Computed values

With rVV10, we obtain for a freestanding sheet of In₂S₃Si (space group P1̄) (3 monolayers) an IP of 4.94 eV.